Compound & Theory & Remark & Static dielectric constant ε$_{0}$ \\
\hline
amorphous Ta$_{0.5}$Ti$_{0.44}$Bi$_{0.06}$O$_{2.22}$ & r2SCAN meta-GGA & a learned potential made the glass & 22.0 \\
amorphous silicon aluminum boron oxynitride (Si$_{0.56}$Al$_{0.23}$B$_{0.21}$O$_{0.965}$N$_{0.543}$) & r2SCAN meta-GGA & a learned potential made the glass & 6.14 \\
amorphous Se$_{0.57}$Sb$_{0.35}$Ge$_{0.08}$ & r2SCAN meta-GGA & a learned potential made the glass & 21.1 \\
amorphous La75Nb25 oxide & r2SCAN meta-GGA & a learned potential made the glass & 26.2 \\
amorphous HfTiZrO$_{x}$ (Hf:Ti:Zr = 66:29:5) & r2SCAN meta-GGA & a learned potential made the glass & 21.4 \\
amorphous B$_{0.51}$Si$_{0.49}$O$_{1.75}$ & r2SCAN meta-GGA & a learned potential made the glass & 3.64 \\
amorphous Te$_{0.44}$S$_{0.36}$Ge$_{0.15}$Se$_{0.05}$ & r2SCAN meta-GGA & a learned potential made the glass & 16.0 \\
amorphous Sb$_{0.32}$Se$_{0.3}$Ge$_{0.25}$Ga$_{0.13}$ & r2SCAN meta-GGA & a learned potential made the glass & 28.6 \\
amorphous silicon aluminum yttrium zirconium oxynitride (Si$_{0.53}$Al$_{0.19}$Y$_{0.18}$Zr$_{0.1}$O$_{1.105}$N$_{0.473}$) & r2SCAN meta-GGA & a learned potential made the glass & 11.0 \\
amorphous Si67Ca19Ba14 oxynitride with 58% N & r2SCAN meta-GGA & a learned potential made the glass & 9.72 \\
amorphous H45B27N23C5 at 1.897 g/cm³ & r2SCAN meta-GGA & a learned potential made the glass & 5.17 \\
amorphous As$_{0.41}$Ge$_{0.27}$Te$_{0.2}$S$_{0.12}$ & r2SCAN meta-GGA & a learned potential made the glass & 17.6 \\
amorphous silicon aluminum oxynitride (Si$_{0.61}$Al$_{0.39}$O$_{0.539}$N$_{0.844}$) & r2SCAN meta-GGA & a learned potential made the glass & 8.31 \\
amorphous Ti69Nb19Bi12 oxide & r2SCAN meta-GGA & a learned potential made the glass & 28.7 \\
amorphous Si45Mg29Al17B9 oxide & r2SCAN meta-GGA & a learned potential made the glass & 6.27 \\
amorphous Hf78Lu22 oxide & r2SCAN meta-GGA & a learned potential made the glass & 17.2 \\
amorphous La62Ti26Nb12 oxide & r2SCAN meta-GGA & a learned potential made the glass & 23.2 \\
amorphous aluminum silicon oxynitride (Al$_{0.5}$Si$_{0.5}$O$_{1.548}$N$_{0.135}$) & r2SCAN meta-GGA & a learned potential made the glass & 6.06 \\
amorphous B$_{0.62}$Si$_{0.22}$Ge$_{0.16}$O$_{1.69}$ & r2SCAN meta-GGA & a learned potential made the glass & 3.77 \\
amorphous Si45As6Se49 & r2SCAN meta-GGA & a learned potential made the glass & 7.99 \\
amorphous Sb40S50Te10 & r2SCAN meta-GGA & a learned potential made the glass & 27.0 \\
amorphous Si95Al5 oxynitride with 72% N & r2SCAN meta-GGA & a learned potential made the glass & 7.29 \\
amorphous hafnium silicon aluminum oxynitride (Hf$_{0.75}$Si$_{0.16}$Al$_{0.09}$O$_{0.782}$N$_{0.782}$) & r2SCAN meta-GGA & a learned potential made the glass & 19.7 \\
amorphous Sb30P9Se61 & r2SCAN meta-GGA & a learned potential made the glass & 24.5 \\
amorphous Ge14Te36S25Se25 & r2SCAN meta-GGA & a learned potential made the glass & 16.1 \\
amorphous Ge26S50Te24 & r2SCAN meta-GGA & a learned potential made the glass & 9.50 \\
amorphous silicon aluminum oxynitride (Si$_{0.89}$Al$_{0.11}$O$_{0.669}$N$_{0.851}$) & r2SCAN meta-GGA & a learned potential made the glass & 6.91 \\
amorphous La$_{0.5}$Hf$_{0.35}$Ta$_{0.15}$O$_{1.82}$ & r2SCAN meta-GGA & a learned potential made the glass & 23.0 \\
amorphous Ge36Se37S27 & r2SCAN meta-GGA & a learned potential made the glass & 9.15 \\
amorphous Si57Al27Zn16 oxide & r2SCAN meta-GGA & a learned potential made the glass & 6.28 \\
amorphous S$_{0.39}$As$_{0.33}$Se$_{0.28}$ & r2SCAN meta-GGA & a learned potential made the glass & 8.12 \\
amorphous Si90Al10 oxynitride with 20% N & r2SCAN meta-GGA & a learned potential made the glass & 5.12 \\